{"compound": "SnHgCu₂Se₂S₂", "space_group": "C2, monoclinic", "method": "DFT (r2SCAN)", "shear modulus [GPa]": 23, "Young's modulus [GPa]": 62}
{"compound": "VMn₂O₅", "space_group": "C2/c, monoclinic", "method": "r2SCAN+rVV10", "density [g/cm³]": 4.16, "energy above competing phases [meV/atom]": 34, "cohesive energy [eV/atom]": 5.58}
{"compound": "Lu₂SrO₄", "space_group": "Pnma, orthorhombic", "method": "hybrid DFT (HSE06)", "calculated band gap [eV]": 5.3}
{"compound": "CdAl4O7", "space_group": "C2/c", "system": "(100) surface", "method": "DFT (r2SCAN)", "ionization energy [eV]": 6.6}
{"compound": "IrCeSi", "space_group": "P2₁3, cubic", "method": "DFT (r2SCAN)", "root-mean-square Fermi velocity [10⁵ m/s]": 2.19, "plasma frequency along a [eV]": 1.75, "plasma frequency along b [eV]": 1.75, "plasma frequency along c [eV]": 1.75}
{"compound": "Pr2Ni5B4", "space_group": "C2/m", "system": "interstitial H", "method": "DFT (r2SCAN)", "remark": "4f moments left out", "binding energy of one added H atom [eV]": 0.15, "volume that one added H atom takes up [Å³]": 3.6, "change of the cell's net moment with one H atom added [μB]": 0.00}
{"compound": "Li3Bi3Si2O10", "space_group": "Pc", "method": "DD-r2SCANH with spin-orbit coupling", "excess of the least direct gap over the band gap by DD-r2SCANH [eV]": 0.10}
{"compound": "Hf₁₁N₁₂", "space_group": "P1̄, triclinic", "system": "(23̄0) surface", "method": "DFT (r2SCAN)", "adsorption energy of whole H2O in r2SCAN [eV]": -0.91}
{"compound": "β-PbO", "space_group": "Pbcm, orthorhombic", "method": "optB86b-vdW", "net magnetic moment [μB/atom]": 0.0}
{"compound": "KCrS2", "space_group": "R-3m", "method": "r2SCAN+rVV10", "shear modulus [GPa]": 41, "Young's modulus [GPa]": 101}
{"compound": "Ag₄TeSe₅", "space_group": "P1, triclinic", "method": "DFT (r2SCAN)", "net magnetic moment [μB/atom]": 0.0}
{"compound": "CrB-type YGe", "space_group": "Cmcm, orthorhombic", "system": "(010) surface", "method": "DFT (r2SCAN)", "remark": "on (010), next to Y", "barrier to splitting adsorbed H2 in r2SCAN [eV]": 0.46, "barrier to splitting gaseous H2 in r2SCAN [eV]": 0.3, "energy of H2's fragments side by side in r2SCAN [eV]": -0.73, "transition-state energy for splitting H2 in r2SCAN [eV]": 0.30}